RPA@PBEsol//r2SCAN+rVV10 run on HF/H(1 ML, fcc)/Ru(0001), molecular adsorption, coverage 0.99 nm⁻² (remark: not checked against measurements) finished: adsorption energy (negative if bound) = -0.06 eV
r2SCAN run on a-InGaZnO4 containing one V_O (cooling rate = 3 K/ps), average over sites, Fermi energy at the conduction band bottom, with respect to ½O2 (remark: a learned potential made the glass; not checked against measurements; some of its traps are shallow in r2SCAN, and may ionise in a larger cell) finished: charged-state formation energy (q = 0) = 3.68 eV
HSE06 (partly with r2SCAN force constants) + T-matrix and Boltzmann transport run on 4H-SiC in P63mc, Hf on C's site, 4H polytype, hexagonal (h) C site, charge +2, Hf relaxed off the site, like an interstitial beside a vacancy, no free-carrier scattering, averaged over directions (remark: the same calculation in r2SCAN missed its lab check on dopants that give free carriers; the defect's scattering is probably a little low; rough, as it's largely extrapolated to long waves; from a small supercell, whose images affect the defect strongly) finished: lattice thermal conductivity κL (300 K, 1e21 defects/cm³) = 30.0 W m-1 K-1
rev-vdW-DF2//r2SCAN+rVV10 run on (0001) surface of LaF3, reaction La(CH3COO)* + F* + CH3COOH(g) → La(CH3COO)2* + HF(g) at a top La atom (originally bonded to 9 F), 1.33 nm² supercell (remark: not checked against measurements) finished: ligand uptake energy (negative = exothermic) = -0.13 eV